Simulation summary

- gaseous Te(CF3)Cl: PBE0-D3(BJ) R(Te-C), central atom-ligand 2.179 angstrom, R(Te-Cl), central atom-ligand 2.319 angstrom, IAO net atomic charge on the central tellurium atom 0.46 e, QTAIM atomic charge q(Te) at the central atom 0.74 e
- IGZO [R3m, #160], Fe incorporated on the In sublattice, ordered cell, q = +2, 3 unpaired spins, no phonon-electron scattering, n_def = 1e20 cm⁻³, isotropic average: PBEsol (partly with r2SCAN force constants) + T-matrix and Boltzmann transport (remark: the same calculation in r2SCAN missed its lab check on dopants that give free carriers; the defect's scattering is probably a little low; leaves out scattering by the defect's spin or reorientation; the change in the bonds probably reaches beyond the atoms calculated; the real, disordered material conducts heat much less well) 300 K lattice thermal conductivity with phonon MFPs boundary-limited to 20 nm 4.57 W/m-K, 300 K lattice thermal conductivity with phonon MFPs boundary-limited to 100 nm 7.51 W/m-K, 300 K lattice thermal conductivity with phonon MFPs boundary-limited to 1000 nm 12.5 W/m-K
- aqueous species Ga(H3SiO4)(H2O)5²⁺, octahedral, singlet, ligand bound by 1 O, protonated at O ×3; ligand, in any protonation state: silicate: B3LYP-D4/C-PCM with no outer waters oxygen–hydrogen bond length for the most positive hydrogen 0.974 angstrom, E_ZPE 460.5 kJ mol⁻¹, coordination number of gallium 6
- a-SiO2 slab with 4.1 surface OH per nm², reaction O-[C4H12NSi]* + MoO2Br2 → O-MoOBr2(O[C4H12NSi])* at a full inhibitor layer of bis(dimethylamino)dimethylsilane (bound by SiMe2(NMe2)2 + H* → SiC4H12N* + C2H7N; 2.1 per nm²), less one molecule per cell,, 10 Pa gas pressure, 1.45 nm² cell: transition-state theory on HSE06-D3(BJ)//r2SCAN+rVV10 (remark: not checked against measurements; an unconfirmed saddle; one patch of a glass that a learned potential made; the product can fall back, so it assumes a further step that takes 1 s; the reference layer relaxed to a lower form; the slab has a lower form; with estimated vibrations) log10(net TOF / s⁻¹) at 250 °C, without competing reactions -10.2, log10(net TOF / s⁻¹) at 400 °C, without competing reactions -9.3, log10(net TOF / s⁻¹) at 550 °C, without competing reactions -10.1
- wurtzite AlN [P63mc], Ru on Al's site: DD-RSH-CAM upper limit of the stable charge-state range 3 e, lowest stable charge state -2 e
- the third transition state in the aqueous cleavage of the In-Sb bond of InCl2(H2O)-SbH2 (a cluster model of InSb) by HF, 3 further explicit waters, etchant at 1 mol/L, a path on which the metal first binds the new group; at this point: In-Sb breaks: B3LYP-D4/C-PCM (remark: the vibrations don't confirm a saddle) length of the In–Sb bond to the leaving group 3.935 angstrom, imaginary-mode frequency ν_i (magnitude) 20 1/cm
- the gas-phase dissociation GaCl2(OH2) → GaCl2 + H2O: PBE0-D3(BJ)//ωB97X-D3(BJ) (remark: not checked against measurements) ΔE_diss(0 K) 0.58 eV
- adsorbate-free Ru(0001) against model SiOCH (methylated a-SiO2, 2.8 Si-bound CH3 and 1.4 OH per square nanometre), initial uptake of bis(cyclopentadienyl)ruthenium after the inhibitor 3-hexyne (100 Pa; a full layer wherever it stays), precursor pressure at the surface 10 Pa: transition-state theory on rev-vdW-DF2//r2SCAN+rVV10 (no better than guessing on published processes) (remark: this method missed its lab check on sticking probabilities; first steps on ideal surfaces, not a film's selectivity; one patch of a glass that a learned potential made; the slab may have a lower form; this approach missed its lab check on selectivity; uptake on Ru(0001) is rough; uptake on SiOCH may be too low) log10 of the uptake selectivity for Ru(0001) over SiOCH (ratio of rates) at 150 °C -10.1, log10 of the uptake selectivity for Ru(0001) over SiOCH (ratio of rates) at 250 °C -9.1, log10 of the uptake selectivity for Ru(0001) over SiOCH (ratio of rates) at 350 °C -8.2
- amorphous In-Zn oxide (In:Zn = 1:2), O atom (bonded to 4 Zn; 3.45 Å from the defect) at interstitial H (charge -1; as H on metal; nearest metals Zn at 1.7 Å, Zn at 1.8 Å, In at 2.1 Å, Zn at 3.1 Å and Zn at 3.7 Å): r2SCAN meta-GGA (remark: such values missed their lab check; a learned potential made the glass; usually not the lowest form at this charge) ¹⁷O C_Q 2.65 MHz, EFG asymmetry parameter η 0.10
- amorphous 1:1:4 indium-gallium-zinc oxide, Zn atom (bonded to 4 O; 3.68 Å from the defect) at an O vacancy holding two H (charge +2; as one H on metal and a hydroxyl; the missing O was bonded to 1 Ga and 2 Zn; nearest metals Ga at 1.8 Å, Zn at 1.9 Å, Zn at 2.9 Å, Ga at 3.3 Å and Zn at 3.4 Å): LAK on r2SCAN geometries (remark: such values missed their lab check; a learned potential made the glass) ⁶⁷Zn NMR quadrupolar coupling parameter C_Q 13.8 MHz
- HfO2 [Pca21], vacancy of Hf, net spin 1 μB at charge -1 and 0 μB at charge -2: DD-r2SCAN (remark: such values missed their lab check) vertical PL energy, conduction band electron captured by the defect at q = -1 2.96 eV, vertical photoionization energy for electron emission from charge state -2 6.14 eV, vertical PL energy, valence band hole captured by the defect at q = -2 0.74 eV, vertical photoionisation energy for hole release from charge state -1 3.92 eV
- dissociation of adsorbed cyclo[C(CH2CH3)(O)CHCHCHCH] into adsorbed EtCp and adsorbed O on the Rh(111) surface: harmonic transition-state theory on r2SCAN+rVV10//rev-vdW-DF2 (remark: the same calculation in rev-vdW-DF2 missed its lab check on barriers; the slab's lower magnetic state isn't used) log10 k_f(200 °C) in s⁻¹ 9.0, log10 k_f(300 °C) in s⁻¹ 9.7, log10 k_f(400 °C) in s⁻¹ 10.2, common logarithm of the rate constant of the back reaction in s⁻¹ per site, at 300 °C and unit coverages -1.1